## Sr4Sb2O (space group P2_1/m)
r²SCAN+rVV10 results
bulk over shear modulus: 1.60
longitudinal sound speed: 3.51 km/s
transverse sound speed: 2.05 km/s
mean sound speed: 2.27 km/s
Debye temperature: 212 K
minimum lattice thermal conductivity: 0.41 W/(m K)

## Sc2RhPdGa4 (space group Amm2)
r2SCAN meta-GGA results
remark: metallic, and in good metals electrons carry most of the heat
bulk over shear modulus: 2.59
longitudinal sound speed: 5.06 km/s
transverse sound speed: 2.56 km/s
mean sound speed: 2.87 km/s
Debye temperature: 334 K
minimum lattice thermal conductivity: 0.87 W/(m K)

## BaZnB2O5 (space group C2)
r2SCAN meta-GGA results
bulk over shear modulus: 2.45
longitudinal sound speed: 4.70 km/s
transverse sound speed: 2.42 km/s
mean sound speed: 2.71 km/s
Debye temperature: 341 K
minimum lattice thermal conductivity: 0.95 W/(m K)

## Ca3Mg2In9 (space group Immm)
r2SCAN meta-GGA results
remark: metallic, and in good metals electrons carry most of the heat
bulk over shear modulus: 2.45
longitudinal sound speed: 3.53 km/s
transverse sound speed: 1.81 km/s
mean sound speed: 2.03 km/s
Debye temperature: 204 K
minimum lattice thermal conductivity: 0.45 W/(m K)

## Ca4Pd2Ag5 (space group P2/m)
r2SCAN meta-GGA results
remark: metallic, and in good metals electrons carry most of the heat
bulk over shear modulus: 2.73
longitudinal sound speed: 3.68 km/s
transverse sound speed: 1.83 km/s
mean sound speed: 2.05 km/s
Debye temperature: 215 K
minimum lattice thermal conductivity: 0.51 W/(m K)

## Mg2Pt9Bi (space group P4/mmm)
r2SCAN meta-GGA results
remark: metallic, and in good metals electrons carry most of the heat
bulk over shear modulus: 2.98
longitudinal sound speed: 4.06 km/s
transverse sound speed: 1.95 km/s
mean sound speed: 2.20 km/s
Debye temperature: 260 K
minimum lattice thermal conductivity: 0.70 W/(m K)

## YNi3B2 (space group P6/mmm)
r2SCAN meta-GGA results
remark: metallic, and in good metals electrons carry most of the heat
bulk over shear modulus: 2.10
longitudinal sound speed: 6.77 km/s
transverse sound speed: 3.65 km/s
mean sound speed: 4.08 km/s
Debye temperature: 545 K
minimum lattice thermal conductivity: 1.6 W/(m K)

## YIr6Ge4 (space group P-6m2)
r2SCAN meta-GGA results
remark: metallic, and in good metals electrons carry most of the heat
bulk over shear modulus: 2.50
longitudinal sound speed: 4.93 km/s
transverse sound speed: 2.52 km/s
mean sound speed: 2.82 km/s
Debye temperature: 335 K
minimum lattice thermal conductivity: 0.89 W/(m K)

## La5Mg (space group P4/mmm)
r2SCAN meta-GGA results
remark: metallic, and in good metals electrons carry most of the heat
bulk over shear modulus: 1.47
longitudinal sound speed: 2.90 km/s
transverse sound speed: 1.73 km/s
mean sound speed: 1.92 km/s
Debye temperature: 172 K
minimum lattice thermal conductivity: 0.32 W/(m K)

## Ba5Ga2N4 (space group Cmce)
r²SCAN+rVV10 results
remark: metallic, and in good metals electrons carry most of the heat
bulk over shear modulus: 2.27
longitudinal sound speed: 3.56 km/s
transverse sound speed: 1.88 km/s
mean sound speed: 2.10 km/s
Debye temperature: 215 K
minimum lattice thermal conductivity: 0.48 W/(m K)

## Rb3VO3S (space group P21/m)
r2SCAN meta-GGA results
bulk over shear modulus: 1.73
longitudinal sound speed: 3.55 km/s
transverse sound speed: 2.03 km/s
mean sound speed: 2.25 km/s
Debye temperature: 236 K
minimum lattice thermal conductivity: 0.52 W/(m K)

## V2FePt3 (space group Cmmm)
r2SCAN meta-GGA results
remark: metallic, and in good metals electrons carry most of the heat
bulk over shear modulus: 1.84
longitudinal sound speed: 5.04 km/s
transverse sound speed: 2.83 km/s
mean sound speed: 3.15 km/s
Debye temperature: 387 K
minimum lattice thermal conductivity: 1.0 W/(m K)

## C14H18CdO12S2 (space group P-1)
r²SCAN+rVV10 results
bulk over shear modulus: 2.71
longitudinal sound speed: 4.27 km/s
transverse sound speed: 2.12 km/s
mean sound speed: 2.38 km/s
Debye temperature: 337 K
minimum lattice thermal conductivity: 1.1 W/(m K)

## Au2ZnSn2 (space group P2_1/m)
r2SCAN meta-GGA results
remark: metallic, and in good metals electrons carry most of the heat
bulk over shear modulus: 4.09
longitudinal sound speed: 3.01 km/s
transverse sound speed: 1.29 km/s
mean sound speed: 1.46 km/s
Debye temperature: 158 K
minimum lattice thermal conductivity: 0.41 W/(m K)

## Ti3WMn2 (space group P4/mmm)
r2SCAN meta-GGA results
remark: metallic, and in good metals electrons carry most of the heat
bulk over shear modulus: 1.97
longitudinal sound speed: 4.73 km/s
transverse sound speed: 2.60 km/s
mean sound speed: 2.90 km/s
Debye temperature: 347 K
minimum lattice thermal conductivity: 0.89 W/(m K)

## Ti7W6O30 (space group P1)
r²SCAN+U results
remark: metallic, and in good metals electrons carry most of the heat
bulk over shear modulus: 1.46
longitudinal sound speed: 5.43 km/s
transverse sound speed: 3.25 km/s
mean sound speed: 3.59 km/s
Debye temperature: 464 K
minimum lattice thermal conductivity: 1.2 W/(m K)

## SrRu2Si2 (space group Fddd)
r2SCAN meta-GGA results
remark: metallic, and in good metals electrons carry most of the heat
bulk over shear modulus: 2.45
longitudinal sound speed: 5.55 km/s
transverse sound speed: 2.85 km/s
mean sound speed: 3.19 km/s
Debye temperature: 354 K
minimum lattice thermal conductivity: 0.87 W/(m K)

## FePt3O8 (space group P6_3mc)
r2SCAN meta-GGA results
bulk over shear modulus: 2.01
longitudinal sound speed: 4.81 km/s
transverse sound speed: 2.63 km/s
mean sound speed: 2.93 km/s
Debye temperature: 385 K
minimum lattice thermal conductivity: 1.1 W/(m K)

## Rh3Si2 (space group P-3m1)
r2SCAN meta-GGA results
remark: metallic, and in good metals electrons carry most of the heat
bulk over shear modulus: 2.28
longitudinal sound speed: 6.38 km/s
transverse sound speed: 3.36 km/s
mean sound speed: 3.75 km/s
Debye temperature: 466 K
minimum lattice thermal conductivity: 1.3 W/(m K)

## ScGeTaO6 (space group P4_2nm)
r2SCAN meta-GGA results
bulk over shear modulus: 1.95
longitudinal sound speed: 7.56 km/s
transverse sound speed: 4.17 km/s
mean sound speed: 4.65 km/s
Debye temperature: 623 K
minimum lattice thermal conductivity: 1.8 W/(m K)

## Ta4Nb3Au (space group Pmmm)
r2SCAN meta-GGA results
remark: metallic, and in good metals electrons carry most of the heat
bulk over shear modulus: 3.08
longitudinal sound speed: 4.50 km/s
transverse sound speed: 2.14 km/s
mean sound speed: 2.41 km/s
Debye temperature: 275 K
minimum lattice thermal conductivity: 0.72 W/(m K)

## Sr3Cu2 (space group R-3)
r2SCAN meta-GGA results
remark: metallic, and in good metals electrons carry most of the heat
bulk over shear modulus: 1.94
longitudinal sound speed: 3.08 km/s
transverse sound speed: 1.70 km/s
mean sound speed: 1.90 km/s
Debye temperature: 175 K
minimum lattice thermal conductivity: 0.35 W/(m K)

## Ti2FeRu (space group Fm-3m)
r2SCAN meta-GGA results
remark: metallic, and in good metals electrons carry most of the heat
bulk over shear modulus: 1.91
longitudinal sound speed: 6.91 km/s
transverse sound speed: 3.84 km/s
mean sound speed: 4.28 km/s
Debye temperature: 533 K
minimum lattice thermal conductivity: 1.4 W/(m K)

## KMgIrH6 (space group P312)
r2SCAN meta-GGA results
bulk over shear modulus: 2.07
longitudinal sound speed: 3.85 km/s
transverse sound speed: 2.09 km/s
mean sound speed: 2.33 km/s
Debye temperature: 298 K
minimum lattice thermal conductivity: 0.82 W/(m K)

## CoNi3Si4 (space group Pm)
r2SCAN meta-GGA results
remark: metallic, and in good metals electrons carry most of the heat
bulk over shear modulus: 2.08
longitudinal sound speed: 7.15 km/s
transverse sound speed: 3.87 km/s
mean sound speed: 4.32 km/s
Debye temperature: 565 K
minimum lattice thermal conductivity: 1.6 W/(m K)

## Ti3V2Mn3 (space group Immm)
r2SCAN meta-GGA results
remark: metallic, and in good metals electrons carry most of the heat
bulk over shear modulus: 1.43
longitudinal sound speed: 5.60 km/s
transverse sound speed: 3.37 km/s
mean sound speed: 3.73 km/s
Debye temperature: 465 K
minimum lattice thermal conductivity: 1.2 W/(m K)

## La7Ge3 (space group P6_3mc)
r2SCAN meta-GGA results
remark: metallic, and in good metals electrons carry most of the heat
bulk over shear modulus: 1.84
longitudinal sound speed: 3.46 km/s
transverse sound speed: 1.94 km/s
mean sound speed: 2.16 km/s
Debye temperature: 202 K
minimum lattice thermal conductivity: 0.40 W/(m K)

## CuSb2Xe4F20 (space group I-4)
r²SCAN+rVV10 results
bulk over shear modulus: 2.10
longitudinal sound speed: 2.57 km/s
transverse sound speed: 1.39 km/s
mean sound speed: 1.55 km/s
Debye temperature: 177 K
minimum lattice thermal conductivity: 0.44 W/(m K)

## NaTmS2 (space group R-3m)
r2SCAN meta-GGA results
bulk over shear modulus: 1.46
longitudinal sound speed: 4.54 km/s
transverse sound speed: 2.72 km/s
mean sound speed: 3.01 km/s
Debye temperature: 320 K
minimum lattice thermal conductivity: 0.71 W/(m K)

## Ti2MoMn3 (space group P4/mmm)
r2SCAN meta-GGA results
remark: metallic, and in good metals electrons carry most of the heat
bulk over shear modulus: 1.87
longitudinal sound speed: 6.56 km/s
transverse sound speed: 3.67 km/s
mean sound speed: 4.08 km/s
Debye temperature: 515 K
minimum lattice thermal conductivity: 1.4 W/(m K)

## EuB6 (space group Pm-3m)
r2SCAN meta-GGA results
remark: metallic, and in good metals electrons carry most of the heat
bulk over shear modulus: 1.35
longitudinal sound speed: 7.88 km/s
transverse sound speed: 4.81 km/s
mean sound speed: 5.31 km/s
Debye temperature: 728 K
minimum lattice thermal conductivity: 2.1 W/(m K)
lab value: Debye temperature = 735 K

## PtCuAl4 (space group P4/mmm)
r2SCAN meta-GGA results
remark: metallic, and in good metals electrons carry most of the heat
bulk over shear modulus: 2.28
longitudinal sound speed: 5.57 km/s
transverse sound speed: 2.93 km/s
mean sound speed: 3.28 km/s
Debye temperature: 383 K
minimum lattice thermal conductivity: 0.98 W/(m K)